Calculated properties

| crystal | symmetry | theory | DOS at the Fermi level [per eV per atom] |
|---|---|---|---|
| Ru₂PdPt₉ | P4/mmm, no. 123 | r²SCAN | 1.22 |
| MgZr₂Ir₅B₂ | P4/mbm, no. 127 | r²SCAN | 0.25 |
| CoPt₂S₄ | Imma, no. 74 | r²SCAN | 0.43 |
| Sr₂Ag₆GaAl | C2/m, no. 12 | r²SCAN | 0.31 |
| MgHf₂CoIr₂Al₂ | P-4m2, no. 115 | r²SCAN | 0.36 |
| BaCuP₂ | Cmcm, no. 63 | r²SCAN | 0.27 |
| TaV14Mo | Cmmm | r²SCAN | 1.27 |
| NiRhZn | P-3m1, no. 164 | r²SCAN | 0.41 |
| Ti5ZnGa4 | P4/mmm | r²SCAN | 0.51 |
| Fe₂MnAl | F-43m, no. 216 | r²SCAN | 0.32 |
| Sr2Ni7 | R-3m | r²SCAN | 0.73 |
| Ba₂Pd₂Zn₃ | C2/m, no. 12 | r²SCAN | 0.46 |